compound	symmetry	system	theory	remark	substitution energy [eV]
MnP-type PdSi	Pnma	Cu substituting for Pd, 1 in 16	PBEsol	-	1.43
Ag$_5$Al$_3$	P$\bar{4}$m2	Si$_{Al}$ (next to 8 Ag and 4 Al), 1 in 12	HSE06	doubtful: it includes the strain energy of another functional's geometry	0.99
NbNiSn	P6$_3$/mmc	In$_{Sn}$, 1 in 12	r2SCAN	-	0.21
MgPbSnS$_3$	P3m1	Al$_{Sn}$, 1 in 4	HSE06	-	-0.29
Cu$_3$In	I4/mmm	Pd$_{Cu}$ (site 2 of 2), 1 in 24	r2SCAN	-	-0.85
ordered GaP$_{0.25}$As$_{0.75}$	Cm	Te$_{As}$ (site 6 of 6), 1 in 12	BEEF-vdW	doubtful: it includes the strain energy of another functional's geometry	0.94
Cd$_3$Zn$_3$SSe$_5$	P3m1	Ga$_{Cd}$ (site 3 of 3), 1 in 9	PBEsol	-	0.67
BaCuSeF	P4/nmm	S$_{F}$, 1 in 8	HSE06	doubtful: it includes the strain energy of another functional's geometry	5.81
SrMg$_2$Au	Cmcm	La$_{Sr}$, 1 in 8	PET-MAD-S 1.6 (machine-learned potential)	-	-0.10
BaSrRu2O6	I-42m	Bi substituting for Ru, 1 in 6	r²SCAN+D3(BJ)	-	0.54
Pd$_{25}$Ge$_9$	P$\bar{3}$	Au$_{Pd}$ (next to 3 Ge and 9 Pd), 1 in 25	r²SCAN+D3(BJ)	-	0.64
Hg$_2$Zn$_4$S$_3$Se$_3$	P3m1	Bi$_{Hg}$ (site 2 of 2), 1 in 8	HSE06	-	1.76
GdMnSi	P4/nmm	Sb$_{Si}$, 1 in 8	MACE-MPA-0 (machine-learned potential)	-	0.61
ordered MgZr$_{0.5}$Ti$_{0.5}$N$_2$	P2/m	C$_{N}$ (next to 3 Mg, 1 Ti and 2 Zr), 1 in 16	r²SCAN+rVV10	-	4.17
Sc$_3$CoIn$_3$Ge$_2$	P31m	Pb$_{Ge}$, 1 in 6	HSE06	-	1.21
SiC$_2$N$_4$	Pn$\bar{3}$m	Rh$_{Si}$, 1 in 8	PBEsol	-	7.94
TaMoN	P4/nmm	Mn$_{Mo}$, 1 in 8	HSE06	-	2.06
Mg6GaAl	P4/mmm	Pb substituting for Al, 1 in 4	PBEsol	-	-0.34
WPt$_6$Au	P4/mmm	Pd$_{Au}$, 1 in 4	SevenNet-0 (machine-learned potential)	-	-0.15
NaGaGeS$_4$	I$\bar{4}$	Si$_{Ge}$, 1 in 4	r2SCAN	-	-1.08
Zr$_2$TiS$_3$Se$_3$	-	Ta$_{Zr}$ (next to 3 S and 3 Se) in a sheet, 1 in 6	r2SCAN	-	1.89
VMo$_7$	R$\bar{3}$m	Nb$_{V}$, 1 in 4	PBEsol	-	0.10
SrMg$_5$	P6/mmm	Ca$_{Sr}$, 1 in 12	MACE-MPA-0 (machine-learned potential)	-	0.17
Ru$_3$Al$_2$B$_2$	Cmmm	Ga$_{Al}$, 1 in 10	MACE-MPA-0 (machine-learned potential)	-	0.85